Simulation summary

[r2SCAN] V4AuC3 in P63/mmc: plasma frequency = 2.91 eV, r.m.s. Fermi speed = 2.38 ×10⁵ m/s, ρ0 × λ = 15.7 ×10⁻¹⁶ Ω m², ωp,min = 2.14 eV, largest intraband plasma frequency = 3.23 eV, best-axis ρλ = 13.0 ×10⁻¹⁶ Ω m²
[r2SCAN] rhombohedral Sc4Rh3Pd in R-3m: plasma frequency = 5.04 eV, r.m.s. Fermi speed = 5.40 ×10⁵ m/s, ρ0 × λ = 11.2 ×10⁻¹⁶ Ω m², ωp,min = 5.00 eV, largest intraband plasma frequency = 5.06 eV, best-axis ρλ = 11.2 ×10⁻¹⁶ Ω m²
[r2SCAN] monoclinic Hf2Au6Ga in C2/m: plasma frequency = 3.98 eV, r.m.s. Fermi speed = 6.61 ×10⁵ m/s, ρ0 × λ = 21.8 ×10⁻¹⁶ Ω m², ωp,min = 3.14 eV, largest intraband plasma frequency = 4.61 eV, best-axis ρλ = 16.6 ×10⁻¹⁶ Ω m²
[r2SCAN] cubic TaFeRu2 in Fm-3m: plasma frequency = 3.94 eV, r.m.s. Fermi speed = 6.18 ×10⁵ m/s, ρ0 × λ = 20.2 ×10⁻¹⁶ Ω m², degree of spin polarization of the current = -11 %
[r2SCAN] orthorhombic TiFe6Al6 in Immm: plasma frequency = 2.83 eV, r.m.s. Fermi speed = 3.43 ×10⁵ m/s, ρ0 × λ = 23.6 ×10⁻¹⁶ Ω m², ωp,min = 2.09 eV, largest intraband plasma frequency = 3.89 eV, best-axis ρλ = 13.3 ×10⁻¹⁶ Ω m²
[r2SCAN] Nb2Co2Pt in P4/mbm: plasma frequency = 2.84 eV, r.m.s. Fermi speed = 3.08 ×10⁵ m/s, ρ0 × λ = 20.5 ×10⁻¹⁶ Ω m², ωp,min = 2.31 eV, largest intraband plasma frequency = 3.68 eV, best-axis ρλ = 13.4 ×10⁻¹⁶ Ω m²
[r2SCAN] Sc6RuZn3 in P21/m: plasma frequency = 1.31 eV, r.m.s. Fermi speed = 1.88 ×10⁵ m/s, ρ0 × λ = 58.0 ×10⁻¹⁶ Ω m², ωp,min = 1.01 eV, largest intraband plasma frequency = 1.49 eV, best-axis ρλ = 46.5 ×10⁻¹⁶ Ω m²
[r2SCAN] orthorhombic Zn6GaAl5 in Cmmm: plasma frequency = 10.36 eV, r.m.s. Fermi speed = 14.5 ×10⁵ m/s, ρ0 × λ = 7.07 ×10⁻¹⁶ Ω m², ωp,min = 9.86 eV, largest intraband plasma frequency = 10.96 eV, best-axis ρλ = 6.30 ×10⁻¹⁶ Ω m²
[r2SCAN] orthorhombic MgPd2Si in Cmcm: plasma frequency = 4.93 eV, r.m.s. Fermi speed = 7.14 ×10⁵ m/s, ρ0 × λ = 15.5 ×10⁻¹⁶ Ω m², ωp,min = 4.29 eV, largest intraband plasma frequency = 5.64 eV, best-axis ρλ = 12.6 ×10⁻¹⁶ Ω m²
[r2SCAN] monoclinic CuSc5S4 in C2/m: plasma frequency = 2.54 eV, r.m.s. Fermi speed = 3.25 ×10⁵ m/s, ρ0 × λ = 26.2 ×10⁻¹⁶ Ω m², ωp,min = 2.24 eV, largest intraband plasma frequency = 2.74 eV, best-axis ρλ = 23.0 ×10⁻¹⁶ Ω m²
[r2SCAN+U] rhombohedral AgMn3(BO3)4 in R32: plasma frequency = 0.99 eV, r.m.s. Fermi speed = 1.89 ×10⁵ m/s, ρ0 × λ = 98.5 ×10⁻¹⁶ Ω m², ωp,min = 0.83 eV, largest intraband plasma frequency = 1.25 eV, best-axis ρλ = 60.9 ×10⁻¹⁶ Ω m²
[r2SCAN+U] double perovskite Ca2MnReO6 in P21/c: plasma frequency = 0.30 eV, r.m.s. Fermi speed = 0.91 ×10⁵ m/s, ρ0 × λ = 552 ×10⁻¹⁶ Ω m², ωp,min = 0.24 eV, largest intraband plasma frequency = 0.36 eV, best-axis ρλ = 424 ×10⁻¹⁶ Ω m²
[r2SCAN] monoclinic Cs2Rb3IrO6 in C2/m: plasma frequency = 0.76 eV, r.m.s. Fermi speed = 0.89 ×10⁵ m/s, ρ0 × λ = 83.5 ×10⁻¹⁶ Ω m², ωp,min = 0.51 eV, largest intraband plasma frequency = 1.03 eV, best-axis ρλ = 51.1 ×10⁻¹⁶ Ω m²
[r2SCAN+rVV10] AuSn3P in P21/m: plasma frequency = 4.79 eV, r.m.s. Fermi speed = 8.81 ×10⁵ m/s, ρ0 × λ = 19.5 ×10⁻¹⁶ Ω m², ωp,min = 3.67 eV, largest intraband plasma frequency = 5.98 eV, best-axis ρλ = 12.8 ×10⁻¹⁶ Ω m²
[r2SCAN] TiNb4Mn5 in P4/mmm: plasma frequency = 4.67 eV, r.m.s. Fermi speed = 5.95 ×10⁵ m/s, ρ0 × λ = 14.4 ×10⁻¹⁶ Ω m², ωp,min = 4.24 eV, largest intraband plasma frequency = 4.88 eV, best-axis ρλ = 13.7 ×10⁻¹⁶ Ω m²
[r2SCAN] cubic IrGa in P213: plasma frequency = 1.95 eV, r.m.s. Fermi speed = 2.73 ×10⁵ m/s, ρ0 × λ = 38.4 ×10⁻¹⁶ Ω m²
[r2SCAN] cubic CoZn7 in Fm-3m: plasma frequency = 6.07 eV, r.m.s. Fermi speed = 6.90 ×10⁵ m/s, ρ0 × λ = 11.4 ×10⁻¹⁶ Ω m², degree of spin polarization of the current = 48 %
[r2SCAN] Sc3PdGa3 in C2/m: plasma frequency = 2.80 eV, r.m.s. Fermi speed = 3.48 ×10⁵ m/s, ρ0 × λ = 23.5 ×10⁻¹⁶ Ω m², ωp,min = 1.76 eV, largest intraband plasma frequency = 3.83 eV, best-axis ρλ = 13.5 ×10⁻¹⁶ Ω m²
[r2SCAN] Sr3Pt3Ga in C2/m: plasma frequency = 2.62 eV, r.m.s. Fermi speed = 4.18 ×10⁵ m/s, ρ0 × λ = 33.0 ×10⁻¹⁶ Ω m², ωp,min = 2.14 eV, largest intraband plasma frequency = 2.89 eV, best-axis ρλ = 26.9 ×10⁻¹⁶ Ω m²
[r2SCAN] tetragonal SrMg2RuGa in P4/mmm: plasma frequency = 4.11 eV, r.m.s. Fermi speed = 7.07 ×10⁵ m/s, ρ0 × λ = 21.5 ×10⁻¹⁶ Ω m², ωp,min = 3.81 eV, largest intraband plasma frequency = 4.66 eV, best-axis ρλ = 16.9 ×10⁻¹⁶ Ω m²
[r2SCAN] monoclinic Ti5O in C2/c: plasma frequency = 2.02 eV, r.m.s. Fermi speed = 1.91 ×10⁵ m/s, ρ0 × λ = 24.8 ×10⁻¹⁶ Ω m², ωp,min = 1.58 eV, largest intraband plasma frequency = 2.56 eV, best-axis ρλ = 16.5 ×10⁻¹⁶ Ω m²
[r2SCAN] orthorhombic La2Co2Cu in Immm: plasma frequency = 2.59 eV, r.m.s. Fermi speed = 3.04 ×10⁵ m/s, ρ0 × λ = 23.9 ×10⁻¹⁶ Ω m², ωp,min = 2.15 eV, largest intraband plasma frequency = 3.12 eV, best-axis ρλ = 15.9 ×10⁻¹⁶ Ω m²
[r2SCAN+rVV10] BaSr2Zn2Ge2 in R-3m: plasma frequency = 1.72 eV, r.m.s. Fermi speed = 3.59 ×10⁵ m/s, ρ0 × λ = 61.5 ×10⁻¹⁶ Ω m², ωp,min = 1.52 eV, largest intraband plasma frequency = 1.82 eV, best-axis ρλ = 54.8 ×10⁻¹⁶ Ω m²
[r2SCAN] La6ON5 in C2/m: plasma frequency = 3.21 eV, r.m.s. Fermi speed = 6.50 ×10⁵ m/s, ρ0 × λ = 31.6 ×10⁻¹⁶ Ω m², ωp,min = 3.07 eV, largest intraband plasma frequency = 3.41 eV, best-axis ρλ = 28.7 ×10⁻¹⁶ Ω m²
[r2SCAN] tetragonal ScMnCoGe2 in I-4m2: plasma frequency = 3.56 eV, r.m.s. Fermi speed = 3.65 ×10⁵ m/s, ρ0 × λ = 16.3 ×10⁻¹⁶ Ω m², ωp,min = 3.08 eV, largest intraband plasma frequency = 4.36 eV, best-axis ρλ = 12.4 ×10⁻¹⁶ Ω m²
[r2SCAN] orthorhombic V3NiP2 in Pmc21: plasma frequency = 1.33 eV, r.m.s. Fermi speed = 1.18 ×10⁵ m/s, ρ0 × λ = 35.4 ×10⁻¹⁶ Ω m², ωp,min = 1.25 eV, largest intraband plasma frequency = 1.45 eV, best-axis ρλ = 30.6 ×10⁻¹⁶ Ω m²
[r2SCAN] hexagonal Ho5Ir3 in P63/mcm: plasma frequency = 2.25 eV, r.m.s. Fermi speed = 2.93 ×10⁵ m/s, ρ0 × λ = 31.2 ×10⁻¹⁶ Ω m², ωp,min = 2.17 eV, largest intraband plasma frequency = 2.41 eV, best-axis ρλ = 26.4 ×10⁻¹⁶ Ω m²
[r2SCAN] orthorhombic Zr3TaSi2 in Fmm2: plasma frequency = 3.09 eV, r.m.s. Fermi speed = 3.92 ×10⁵ m/s, ρ0 × λ = 22.6 ×10⁻¹⁶ Ω m², ωp,min = 1.91 eV, largest intraband plasma frequency = 4.53 eV, best-axis ρλ = 11.9 ×10⁻¹⁶ Ω m²
[r2SCAN] CaCuZn11 in C2/m: plasma frequency = 6.12 eV, r.m.s. Fermi speed = 7.81 ×10⁵ m/s, ρ0 × λ = 11.1 ×10⁻¹⁶ Ω m², ωp,min = 5.67 eV, largest intraband plasma frequency = 6.91 eV, best-axis ρλ = 9.75 ×10⁻¹⁶ Ω m²
[r2SCAN] tetragonal V2MoRu in P4/mmm: plasma frequency = 5.06 eV, r.m.s. Fermi speed = 6.17 ×10⁵ m/s, ρ0 × λ = 13.0 ×10⁻¹⁶ Ω m², ωp,min = 4.94 eV, largest intraband plasma frequency = 5.12 eV, best-axis ρλ = 12.6 ×10⁻¹⁶ Ω m²
[r2SCAN] orthorhombic TiCuB in Cmcm: plasma frequency = 3.78 eV, r.m.s. Fermi speed = 4.20 ×10⁵ m/s, ρ0 × λ = 16.0 ×10⁻¹⁶ Ω m², ωp,min = 1.93 eV, largest intraband plasma frequency = 4.60 eV, best-axis ρλ = 10.4 ×10⁻¹⁶ Ω m²
[r2SCAN] monoclinic Ca2Ni2P in C2/c: plasma frequency = 2.56 eV, r.m.s. Fermi speed = 2.93 ×10⁵ m/s, ρ0 × λ = 24.5 ×10⁻¹⁶ Ω m², ωp,min = 1.28 eV, largest intraband plasma frequency = 4.04 eV, best-axis ρλ = 10.5 ×10⁻¹⁶ Ω m²